DFT results

When P63/mmc LiO(0001) on Fm-3m Li2O(111) is calculated with r2SCAN+rVV10 with HSE06 band edges, the valence offset (film less substrate) is -0.369 eV and the conduction offset (film less substrate) is -2.67 eV.
We ran r2SCAN+rVV10 with HSE06 band edges on Pnma SrH2(001) on P63mc ZnS(10-10) [4H polytype] and found that its valence offset (film less substrate) is -0.875 eV and its conduction offset (film less substrate) is -0.106 eV.
We ran r2SCAN+rVV10 with HSE06 band edges on Pm-3m TlBr(110) on Fd-3m Ge(110), fit 2 and found that its valence offset (film less substrate) is -1.58 eV and its conduction offset (film less substrate) is -0.404 eV.
We ran r2SCAN+rVV10 with HSE06 band edges on the monoclinic As2Se3(010)/orthorhombic SnS(100) interface and found that its valence offset (film less substrate) is -0.944 eV and its conduction offset (film less substrate) is -0.208 eV.
We ran r2SCAN+rVV10 with HSE06 band edges on the cubic AlP(110)/orthorhombic La3TaO7(001) interface and found that its valence offset (film less substrate) is 2.59 eV and its conduction offset (film less substrate) is -0.0755 eV.
We ran r2SCAN+rVV10 with HSE06 band edges on the monoclinic LaTaO4(100)/rutile CoF2(100) interface and found that its valence offset (film less substrate) is -0.166 eV and its conduction offset (film less substrate) is -0.135 eV.
We ran r2SCAN+rVV10 with HSE06 band edges on the hexagonal LiO(11-20)/orthorhombic Sb2S3(100) interface and found that its valence offset (film less substrate) is -1.12 eV and its conduction offset (film less substrate) is 1.46 eV.
We ran r2SCAN+rVV10 with HSE06 band edges on the rhombohedral MgAl2Se4(0001)/cubic ZnSe(111)A interface and found that its valence offset (film less substrate) is -0.673 eV and its conduction offset (film less substrate) is -1.06 eV.
We ran r2SCAN+rVV10 with HSE06 band edges on the chalcopyrite ZnSnSb2(100)/orthorhombic Zn2SnO4(001) [spinel (100)] interface and found that its valence offset (film less substrate) is 2.77 eV and its conduction offset (film less substrate) is 0.320 eV.
When F-43m ZnS(110) on P-31m BaSb2O6(10-12), fit 3 is calculated with r2SCAN+rVV10 with HSE06 band edges, the valence offset (film less substrate) is 2.61 eV and the conduction offset (film less substrate) is 1.15 eV.
We ran r2SCAN+rVV10 with HSE06 band edges on the cubic MgTe2(110)/cubic BaSnO3(110) interface and found that its valence offset (film less substrate) is 2.82 eV and its conduction offset (film less substrate) is 1.98 eV.
When the hexagonal BN(0001)/hexagonal MoTe2(0001) interface, lattice match 2 is calculated with r2SCAN+rVV10 with HSE06 band edges, the valence offset (film less substrate) is -2.26 eV and the conduction offset (film less substrate) is 2.04 eV.
When the cubic Na2S(111)/cubic GaAs(111)A interface, lattice match 2 is calculated with r2SCAN+rVV10 with HSE06 band edges, the valence offset (film less substrate) is -2.37 eV and the conduction offset (film less substrate) is -0.0891 eV.
We ran r2SCAN+rVV10 with HSE06 band edges on the cubic PbSe(100)/h-YInO3(10-10) interface and found that its valence offset (film less substrate) is 2.70 eV and its conduction offset (film less substrate) is -0.564 eV.
We ran r2SCAN+rVV10 with HSE06 band edges on P4/nmm ThOSe(001) on Fddd Ag2SO4(111) and found that its valence offset (film less substrate) is 0.913 eV and its conduction offset (film less substrate) is -0.939 eV.
When P4/nmm LaSF(001) on C2/m As2Te3(100) is calculated with r2SCAN+rVV10 with HSE06 band edges, the valence offset (film less substrate) is -1.80 eV and the conduction offset (film less substrate) is -0.108 eV.
When the hexagonal K3P(0001)/orthorhombic AlInN2(010) [wurtzite (10-10)] interface, lattice match 2 is calculated with r2SCAN+rVV10 with HSE06 band edges, the valence offset (film less substrate) is 1.62 eV and the conduction offset (film less substrate) is -0.0173 eV.
When P-3m1 MgBe2N2(10-11) on P63mc GaN(10-10) is calculated with r2SCAN+rVV10 with HSE06 band edges, the valence offset (film less substrate) is 0.207 eV and the conduction offset (film less substrate) is 2.43 eV.
When the orthorhombic RuP2(101)/orthorhombic Pb2OClF(010) interface is calculated with r2SCAN+rVV10 with HSE06 band edges, the valence offset (film less substrate) is 1.86 eV and the conduction offset (film less substrate) is -0.427 eV.
When F-43m InSb(100) on Fm-3m SrSe(100), fit 2 is calculated with r2SCAN+rVV10 with HSE06 band edges, the valence offset (film less substrate) is 1.87 eV and the conduction offset (film less substrate) is -0.984 eV.
We ran r2SCAN+rVV10 with HSE06 band edges on Pna21 ZnSiN2(010) on I4/mmm Ba4Sb2O(001) and found that its valence offset (film less substrate) is -2.65 eV and its conduction offset (film less substrate) is 1.27 eV.
When the rhombohedral Bi2Se3(0001)/cubic BaSnO3(100) interface is calculated with r2SCAN+rVV10 with HSE06 band edges, the valence offset (film less substrate) is 0.785 eV and the conduction offset (film less substrate) is -1.58 eV.
When the rhombohedral MgB9N(0001)/TiO2(101) [P4_2/mnm] interface is calculated with r2SCAN+rVV10 with HSE06 band edges, the valence offset (film less substrate) is 1.98 eV and the conduction offset (film less substrate) is 0.963 eV.
We ran r2SCAN+rVV10 with HSE06 band edges on Fm-3m LaP(100) on Fm-3m RbCl(100) and found that its valence offset (film less substrate) is 3.99 eV and its conduction offset (film less substrate) is -2.23 eV.
When the rhombohedral LaAlO3(10-14)/cubic ScPtSb(110) interface is calculated with r2SCAN+rVV10 with HSE06 band edges, the valence offset (film less substrate) is -4.21 eV and the conduction offset (film less substrate) is 0.255 eV.
We ran r2SCAN+rVV10 with HSE06 band edges on the tetragonal BaSe3(100)/cubic InP(111)B interface and found that its valence offset (film less substrate) is -0.0986 eV and its conduction offset (film less substrate) is 0.377 eV.
We ran r2SCAN+rVV10 with HSE06 band edges on P63/mmc LiO(10-12) on Fd-3m Ge(100), fit 2 and found that its valence offset (film less substrate) is -2.57 eV and its conduction offset (film less substrate) is 1.12 eV.
When the rhombohedral ZnSnF6(01-12)/rhombohedral AgScO2(0001) interface is calculated with r2SCAN+rVV10 with HSE06 band edges, the valence offset (film less substrate) is -5.71 eV and the conduction offset (film less substrate) is -2.90 eV.
We ran r2SCAN+rVV10 with HSE06 band edges on the rhombohedral NaScO2(0001)/cubic GaAs(110) interface and found that its valence offset (film less substrate) is 0.352 eV and its conduction offset (film less substrate) is 4.83 eV.
When R-3m KLaO2(10-14) on Fd-3m MgIn2S4(100) is calculated with r2SCAN+rVV10 with HSE06 band edges, the valence offset (film less substrate) is 1.11 eV and the conduction offset (film less substrate) is 3.51 eV.
When F-43m ZnS(110) on P21/c Ba2TiO4(10-1) is calculated with r2SCAN+rVV10 with HSE06 band edges, the valence offset (film less substrate) is 0.839 eV and the conduction offset (film less substrate) is -1.52 eV.
We ran r2SCAN+rVV10 with HSE06 band edges on the cubic KBr(100)/cubic ErAuSn(100) interface (remark: 4f levels left out) and found that its valence offset (film less substrate) is -4.81 eV and its conduction offset (film less substrate) is 0.677 eV.